MoNb3 (Fm-3m, No. 225), molybdenum-site vanadium, 1 of 8 replaced
functional: HSE06
mean density of states in a window of roughly ±0.4 eV centred on E_F: 0.954 states/eV per atom

Pt4WMo (P6/mmm, No. 191)
functional: rMS-RPBEl
remark: doubtful: it includes the strain energy of another functional's geometry
ΔH_mix relative to MoPt2 (P6/mmm) and WPt2 (P6/mmm): -2.926 meV per atom

Fe8Pt (I4/mmm), (100) surface, 4.3 Å film
functional: HSE06
electron work function: 3.69 eV

ZrIBr2 (Amm2, No. 38), iodine-site chlorine (ClI), 1 of 8 replaced
functional: PET-OMAD-S+D3(BJ) (machine-learned potential)
substitution energy: -0.71 eV

Ga7InSe4S4 (Pm, No. 6), neutral selenium vacancy defect (VSe) (site 2 of 4), calculated in a cell of 32 atoms
functional: r²SCAN+D3(BJ)
average outward movement of the atoms coordinating the defect site: -0.194 Å
largest atomic shift in the host crystal: 0.312 Å

Pd6Ca2Sb3 (10-10) (P-62m, No. 189), t_film = 19.7 Å
functional: PBEsol
surface energy: 0.76 J/m^2

Rh4SiP (R-3m)
functional: HISS
mean density of states in a window of roughly ±0.4 eV centred on E_F: 0.326 states/eV per atom

Zn5CuHf6 (C2/m, No. 12)
functional: HSE03
mean density of states in a window of roughly ±0.4 eV centred on E_F: 0.525 states/eV per atom

CoSrSi (100) (P4/nmm, No. 129), t_film = 9.7 Å
functional: HSE06
electron work function: 3.13 eV

Fe3GeTe2 (P6_3/mmc, No. 194), two-dimensional crystal, 2L
functional: rVV10
energy of cleavage: 0.53 J/m^2

LaRh4Sn6 (I-42m), (001) surface, 4.8 Å film
functional: HSEsol
remark: doubtful: it includes the strain energy of another functional's geometry
surface energy: 1.27 J/m^2

Zr2N2AtI (C2/c, No. 15)
functional: PET-MAD-S 1.6+D3(BJ) (machine-learned potential)
cell volume per atom: 24.7 Å³/atom